When Zr2TiSe3Te3 (P3m1) (at 1.5 GPa) is calculated with r2SCAN+D3(BJ), the average volume per atom is 25.8 Å³/atom.
We ran LDA on PuTl3 (Pm-3m) and found that its formation energy per atom is -0.16 eV per atom.